Calculated properties

Within HSE06, O6RuSbSr2 (space group P21/c) is found to have a largest absolute integrated magnetization in any Ru atomic sphere of 0.65 μB.

ZrTiMoO6 (space group Pc) was studied in r2SCAN+U, where its elastic tensor component C11 equals 277 GPa, its elastic tensor component C12 equals 195 GPa, its elastic tensor component C13 equals 164 GPa, its elastic tensor component C22 equals 277 GPa, its elastic tensor component C23 equals 164 GPa and its elastic tensor component C33 equals 440 GPa.

Within r2SCAN, intermetallic VAl (space group Pmma) is found to have a ΔHf of -0.27 eV atom⁻¹.

Within r2SCAN+rVV10 shifted to the HSE06 gap, rubidium manganese thorium sulfide (RbMnThS4) (space group P-1) is found to have a n(0) of 2.56, an optical dielectric constant of 6.53, a n at 589 nm of 3.02, a Δn(λ → ∞) of 0.429, a birefringence at 589 nm of 1.217 and a direct absorption onset at α = 1 μm⁻¹ of 1.23 eV.

zirconium gallium germanide (Zr4GaGe) (space group P4/mcc) was studied in r2SCAN, where its mean Zr Bader volume equals 19.1 Å^3, its mean Ga Bader volume equals 22.2 Å^3 and its mean Ge Bader volume equals 22.6 Å^3.

lanthanum copper gallium germanide (LaCu2GaGe) (space group P4/nmm) was studied in r2SCAN, where its mean La Bader volume equals 21.5 Å^3, its mean Cu Bader volume equals 15.6 Å^3, its mean Ga Bader volume equals 17.8 Å^3 and its mean Ge Bader volume equals 20.1 Å^3.

CaPdGe3 (space group P2/m) was studied in r2SCAN, where its electric field gradient (EFG) Vzz at calcium nuclei equals 0.82 ×10²¹ V/m², its quadrupole asymmetry parameter for calcium equals 0.81, its absolute value of eQV_zz/h at the calcium nucleus equals 0.806 MHz, its highest nuclear quadrupole resonance frequency of calcium equals 0.161 MHz, its electric field gradient (EFG) Vzz at palladium nuclei equals -6.62 ×10²¹ V/m² and its quadrupole asymmetry parameter for palladium equals 0.05.

lithium neptunium tin bromide (Li2NpSnBr8) (space group P-1) was studied in r2SCAN+rVV10, where its saturation magnetic polarisation Js equals 0.094 T.

Within r2SCAN, magnesium nickel germanide (MgNi2Ge2) (space group I4/mmm) is found to have an ε″ (interband, 3 eV) of 12 and an ε″ (interband, 5 eV) of 6.9.

Within r2SCAN, intermetallic Ta4FeNi (space group P4/mcc) is found to have an atomic volume of 15.6 Å^3/atom.

Ba2SSb2Sc2 (space group I4/mmm) was studied in r2SCAN+rVV10, where its theoretical Eg^SOC equals 0.00 eV.

Within r2SCAN+U, F6MgO2V2 (space group P1) is found to have an average partial charge on magnesium by Bader partitioning of 1.80 e, an average partial charge on vanadium by Bader partitioning of 2.30 e, an average partial charge on oxygen by Bader partitioning of -0.91 e and an average partial charge on fluorine by Bader partitioning of -0.76 e.

Within r2SCAN, intermetallic La2Zn15Ga2 (space group R-3m) is found to have an ε″ (interband, 0.5 eV) of 63, an ε″ (interband, 0.75 eV) of 58, an ε″ (interband, 1 eV) of 51, an ε″ (interband, 1.25 eV) of 46, an ε″ (interband, 1.5 eV) of 41 and an ε″ (interband, 2 eV) of 43.

Within r2SCAN+rVV10, indium tin telluride (In9SnTe6) (space group I4/m) is found to have a bare plasma frequency ωpl of 2.33 eV, a Fermi-surface rms average of vF of 4.79 ×10⁵ m/s, a figure of merit ρ0λ of 46.7 ×10⁻¹⁶ Ω m², a smallest principal plasma frequency of 1.73 eV, a ħω_p (max) of 3.20 eV and a product of resistivity and electron mean free path along the most favourable axis of 24.4 ×10⁻¹⁶ Ω m².

Within r2SCAN, nickel platinum phosphide (NiPtP) (space group P21/m) is found to have an elastic tensor component C46 of 22.1 GPa.

Within r2SCAN, YOF (yttrium oxyfluoride) (space group P21/c) is found to have an average electron effective mass of 0.56 m₀.

hafnium gallium antimonide (Hf5Ga2Sb) (space group I4/mcm) was studied in r2SCAN, where its bare plasma frequency ωpl equals 2.92 eV, its Fermi-surface rms average of vF equals 2.78 ×10⁵ m/s, its figure of merit ρ0λ equals 17.3 ×10⁻¹⁶ Ω m², its smallest principal plasma frequency equals 2.32 eV, its ħω_p (max) equals 3.18 eV and its product of resistivity and electron mean free path along the most favourable axis equals 15.2 ×10⁻¹⁶ Ω m².

Within r2SCAN, intermetallic Ca2Ag3Al2 (space group C2/m) is found to have a density of electronic states at εF of 0.43 per eV per atom.

lithium tantalum vanadium oxide (Li4TaVO6) (space group C2) was studied in r2SCAN+U, where its average partial charge on lithium by Bader partitioning equals 0.90 e, its average partial charge on tantalum by Bader partitioning equals 2.94 e, its average partial charge on vanadium by Bader partitioning equals 1.90 e and its average partial charge on oxygen by Bader partitioning equals -1.41 e.

Within r2SCAN+SOC, strontium aluminum nitride (Sr3AlN3) (space group P21/c) is found to have a spin-splitting energy ΔE (VB) of 0.00 meV, a valence-band spin-splitting constant of 0.00 eV Å, a magnitude of the conduction-band spin splitting of 0.00 meV and a spin-splitting strength α in the conduction band of 0.00 eV Å.

intermetallic Sr3Pd2Sn9 (space group Immm) was studied in r2SCAN, where its number of electrons in occupied 4d states per Pd atom equals 9.4, its occupied Pd 4d band center relative to the Fermi level equals -3.30 eV, its number of electrons in occupied 5s states per Sn atom equals 1.6, its occupied Sn 5s band center relative to the Fermi level equals -7.32 eV, its number of electrons in occupied 5p states per Sn atom equals 2.8 and its occupied Sn 5p band center relative to the Fermi level equals -3.09 eV.

Within HSE06, Rb2Co2O3 (space group Pnma) is found to have a largest absolute integrated magnetization in any Co atomic sphere of 2.39 μB.

intermetallic Mg5PdZn4 (space group P4/mmm) was studied in r2SCAN, where its reflectivity for light of wavelength 450 nm equals 78 %, its reflectivity for light of wavelength 550 nm equals 84 %, its reflectivity for light of wavelength 633 nm equals 86 % and its reflectivity for light of wavelength 650 nm equals 86 %.

C6H6CdN4 (space group P-1) was studied in r2SCAN+rVV10, where its theoretical Eg (direct) equals 4.73 eV.

Within r2SCAN+U, Ba2NiO6Te (space group Fm-3m) is found to have an absolute value of eQV_zz/h at the oxygen nucleus of 8.33 MHz and a highest nuclear quadrupole resonance frequency of oxygen of 2.50 MHz.

silver neptunium oxide (Ag2NpO4) (space group C2/m) was studied in r2SCAN shifted to the HSE06 gap, where its theoretical absorption threshold measured from the band-gap energy equals 0.06 eV, its direct absorption onset at α = 10 μm⁻¹ equals 2.74 eV, its direct-transition absorption coefficient α(589 nm) equals 0.00 per μm and its ideal solar conversion efficiency of a 0.5 micron thick PV cell without phonon-assisted absorption equals 10.9 %.

ordered Hf0.5Zr0.5Au3 (space group C2/m) was studied in r2SCAN, where its shortest Hf–Au distance equals 2.88 Å, its closest Au–Au contact distance equals 2.89 Å and its shortest Zr–Au distance equals 2.90 Å.

Within r2SCAN, intermetallic Y5Pt2Au2 (space group Cmce) is found to have a bare plasma frequency ωpl of 2.03 eV, a Fermi-surface rms average of vF of 2.31 ×10⁵ m/s, a figure of merit ρ0λ of 32.2 ×10⁻¹⁶ Ω m², a smallest principal plasma frequency of 1.80 eV, a ħω_p (max) of 2.26 eV and a product of resistivity and electron mean free path along the most favourable axis of 27.3 ×10⁻¹⁶ Ω m².

Within r2SCAN+rVV10, sodium uranium neptunium selenide (Na2UNp2Se6) (space group C2/m) is found to have an effective hole mass along a direction 2° from the a axis of 0.54 m₀, a hole effective mass along b of 0.96 m₀ and a valence-band hole effective mass at an angle of 2° to the reciprocal axis c* of 19 m₀.

manganese palladium phosphide (MnPd7P2) (space group I4/mmm) was studied in r2SCAN, where its mean Mn Bader volume equals 11.3 Å^3, its mean Pd Bader volume equals 16.3 Å^3 and its mean P Bader volume equals 12.7 Å^3.

Within r2SCAN+U shifted to the HSE06 gap, sodium nickel cobalt oxide (NaNiCo3O8) (space group C2/m) is found to have a theoretical absorption threshold measured from the band-gap energy of 0.06 eV, a direct absorption onset at α = 10 μm⁻¹ of 2.77 eV, a direct-transition absorption coefficient α(589 nm) of 0.00 per μm and an ideal solar conversion efficiency of a 0.5 micron thick PV cell without phonon-assisted absorption of 9.0 %.

Within r2SCAN, BaS2O7 (barium pyrosulfate) (space group P-1) is found to have a bulk modulus of 17 GPa.